Calculated properties

CaCdCl₂H₂O₂ (P3m1, No. 156) (superlattice with 2/2 periodicity) was studied in DFT-PBE, where its E_form equals -1.62 eV/atom.

Within DFT (LDA), MgO₂Zn (P4̄m2, No. 115) is found to have an E_form of -2.35 eV/atom.

Within DFT-PBE, Li₃PS₂Se₂ (P4̄2m, No. 111) (superlattice with 2/2 periodicity) is found to have an E_form of -0.85 eV/atom.

Ge₂Ni₂PtRuSi₂ (P1, No. 1) (superlattice with 2/2 periodicity) was studied in MACE-MPA-0 (machine-learned potential), where its E_form equals -0.46 eV/atom.

Within DFT-PBEsol, GeSi₃Ta₂Zr₂ (Pm, No. 6) is found to have an E_form of -0.44 eV/atom.

Within DFT-PBE, HfN₂Ti (C2/m, No. 12) (remark: doubtful: it includes the strain energy of another functional's geometry) is found to have an E_form of -1.72 eV/atom.

Within PET-OMAD-S (machine-learned potential), S₃Sn₂Te (C2, No. 5) is found to have an E_form of -0.25 eV/atom.

Eu₂SeTe (P4/mmm, No. 123) was studied in r2SCAN+rVV10 (remark: doubtful: it includes the strain energy of another functional's geometry), where its E_form equals -2.12 eV/atom.

A sheet of Ga₂SeTe was studied in PBE+D3 (remark: doubtful: it includes the strain energy of another functional's geometry), where its E_form equals -0.41 eV/atom.

Within PET-OMat-S (machine-learned potential), AsBiGa₄PSb (Cm, No. 8) (superlattice with 2/2 periodicity) is found to have an E_form of -0.14 eV/atom.

AsBaNi₂P (Cmme, No. 67) (superlattice with 2/2 periodicity) was studied in WC (remark: doubtful: it includes the strain energy of another functional's geometry), where its E_form equals -0.74 eV/atom.

CdMgSe₂ (P3m1, No. 156) was studied in PBE+D3 (remark: doubtful: it includes the strain energy of another functional's geometry), where its E_form equals -0.94 eV/atom.

GeNiPdSi (Pmm2, No. 25) was studied in SevenNet-0 (machine-learned potential), where its E_form equals -0.34 eV/atom.

Li₂Rb₂SSe (Pmm2, No. 25) (superlattice with 3/3 periodicity) was studied in PBE+D3(BJ) (remark: doubtful: it includes the strain energy of another functional's geometry), where its E_form equals -1.28 eV/atom.

Within DFT (LDA), CoFe₂Mn₂Ni (P4mm, No. 99) (superlattice with 1/1 periodicity) (remark: doubtful: it includes the strain energy of another functional's geometry) is found to have an E_form of 0.18 eV/atom.

Zn4P2IBr (P3m1) (1 + 1 superlattice) was studied in PBE+D3(BJ), where its E_form equals -0.38 eV/atom.

AlBaPt (P6̄m2, No. 187) was studied in DFT-PBEsol, where its E_form equals -0.67 eV/atom.

Hf2GeSiO8 (I-4) was studied in rSCAN (remark: doubtful: it includes the strain energy of another functional's geometry), where its E_form equals -3.19 eV/atom.

ScVAlAs (Pmn21) was studied in DFT-PBEsol, where its E_form equals -0.48 eV/atom.

Within DFT-PBEsol, AlIn₃P₂Sb₂ (Pmm2, No. 25) is found to have an E_form of -0.13 eV/atom.

NiPt₂ (Fm3̄m, No. 225) was studied in LAK (remark: doubtful: it includes the strain energy of another functional's geometry), where its E_form equals 0.05 eV/atom.

A sheet of stannic selenide was studied in DFT-r2SCAN (remark: doubtful: it includes the strain energy of another functional's geometry), where its E_form equals -0.41 eV/atom.

Within PBE+D3(BJ), chalcopyrite cadmium germanium diarsenide is found to have an E_form of -0.04 eV/atom. In experiments on it, the formation enthalpy is -64.8 kJ/mol.

Within DFT (LDA), HfZrNb2Se8 (P2/m) (remark: doubtful: it includes the strain energy of another functional's geometry) is found to have an E_form of -1.10 eV/atom.